| Formula | Case | Method | Remark | Result |
|---|---|---|---|---|
| freestanding (101)-oriented ZrO<sub>2</sub> thin film 8 cation layers thick, cut from the ferroelectric orthorhombic Pca2_1 phase | polar c axis, -1.5% in-plane biaxial strain, unpassivated, face labels refer to the polarization before relaxation | r2SCAN on r2SCAN+rVV10 geometries | not checked against measurements; the film left that phase as it relaxed, and what it became depends on the search | (E<sub>slab</sub> − N·E<sub>bulk</sub>)/(2A), with E<sub>bulk</sub> at the same strain as the slab 1.802 J/m^2; energy relative to the unstrained bulk monoclinic (P21/c) phase 579.5 meV per cation; vacuum level difference between the polar faces (positive minus negative) 0.01 eV |
| substrate-free film of 5 cation planes cleaved parallel to (111) from a rhombohedral HfO<sub>2</sub> crystal (R3) | indexed on a 5.1 × 5.1 × 5.1 Å cell, 1×2 cell, with 1 × (O²⁻ added on the positive face and O²⁻ taken off on the negative face) per 88 Å² cell, faces named by its polarization as cut | one-shot HSE06 on r2SCAN+rVV10 orbitals and geometries | not checked against measurements; the film left that phase as it relaxed, and what it became depends on the search | slab energy in excess of the bulk crystal divided by the total area of both surfaces 0.807 J/m^2; energy above the bulk monoclinic (P21/c) polymorph 432.8 meV per cation |
| a free-standing (111) film of 3 cation layers cut from polar orthorhombic (Pca21) Hf0.5Zr0.5O2 | polar axis c, Hf and Zr in alternate planes, with 4 × (O replaced by 2 F) on each face per 45 Å² cell | PBEsol on r2SCAN+rVV10 geometries | not checked against measurements; includes the effect of the field from its faces' net charge; it may have no barrier to the lower form; only metastable | area-normalized excess energy ΔE/2A (average of both faces, relative to the crystal and free HF and H<sub>2</sub>O at 0 K) -0.701 J/m^2; excess energy over the bulk monoclinic (P21/c) polymorph and free HF and H<sub>2</sub>O molecules at 0 K -275.5 meV per cation; ΔE per O → 2 F exchange vs. the bare slab (HF in, H<sub>2</sub>O out, negative if favorable) -1.405 eV |